Calculated properties

formula  space group  functional  remark  enthalpy of mixing ΔH_mix with respect to pure P63/mmc beryllium and P63/mmc magnesium [meV per atom]
MgBe7  P-6m2  DFT (PBEsol)  doubtful: the cell and its end members may not have kept one structure  255.8